Simulation summary

According to HSE06@PBE, a sheet of In2Ga2SSe3 (+4.8% biaxial strain in its plane) (remark: doubtful) has an electron affinity of 4.81 eV. According to PBEsol, a 2D form of Sn2HfSe6 has an electron affinity of 5.56 eV. At the HSE06@PBE level, a 2D form of W2Se3S (remark: doubtful) shows an electron affinity of 3.47 eV. At the PBE level, a 2D form of GeSb2SeTe3 (uniaxial strain of +1.2% in the sheet plane, transverse to the shortest primitive vector) (remark: doubtful) shows an electron affinity of 5.25 eV. At the PBE level, a 2D form of PtSnSe4 (at the lattice parameters of SnPtS4) shows an electron affinity of 4.68 eV. According to LDA, a 2D form of CdI2 has an electron affinity of 4.01 eV. According to PBEsol, a 2D form of GeSb2Te4 (remark: doubtful) has an electron affinity of 4.71 eV. At the HSE06@PBE level, a 2D form of As4S3Te3 shows an electron affinity of 4.45 eV. According to r2SCAN+D3(BJ)-ATM, a 2D form of AlN has an electron affinity of 2.08 eV. At the HSE06@PBE level, a 2D form of Ga2SeS (in-plane ε_xx = ε_yy = +4.5%) (remark: doubtful) shows an electron affinity of 4.06 eV. At the LAK level, a 2D form of MoSe2 shows an electron affinity of 4.08 eV. According to vdW-DF-cx, a 2D form of GeSb2S4 (in-plane ε_xx = ε_yy = -0.5%) (remark: doubtful) has an electron affinity of 5.77 eV. At the LDA level, a 2D form of GaInS2 (at the lattice parameters of InGaSe2) (remark: doubtful) shows an electron affinity of 5.14 eV. At the PBEsol level, a 2D form of Bi2As2Se3TeS2 shows an electron affinity of 5.22 eV. According to HSE06, a 2D form of Ti2ZrHf2S10 (uniaxial strain of +1% in the sheet plane, transverse to the shortest primitive vector) has an electron affinity of 5.19 eV. According to PBEsol, a 2D form of Hg3AsSe4I (in-plane ε_xx = ε_yy = +1%) (remark: doubtful) has an electron affinity of 3.94 eV. At the r²SCAN level, a 2D form of BiSbSeTe2 (remark: doubtful) shows an electron affinity of 4.51 eV. At the LDA level, a 2D form of ZnO shows an electron affinity of 3.68 eV. According to PBE, a sheet of WS2 (+1% uniaxial strain along a shortest lattice vector) has an electron affinity of 3.94 eV. At the LAK level, a 2D form of SiP (at the lattice parameters of GeP) shows an electron affinity of 3.89 eV. According to LDA, a 2D form of BiTeI (in-plane ε_xx = ε_yy = +0.75%) (remark: doubtful) has an electron affinity of 4.19 eV. According to PBEsol, a 2D form of WSSe (in-plane ε_xx = ε_yy = +2.4%) (remark: doubtful) has an electron affinity of 4.36 eV. At the PBE level, a sheet of Hf4ZrS10 (+2% uniaxial strain in its plane, at right angles to a shortest lattice vector) shows an electron affinity of 5.21 eV. At the PBE level, a 2D form of ZrHfSe2Te2 (ε = +6% along the shortest lattice translation, zero transverse strain) shows an electron affinity of 4.99 eV.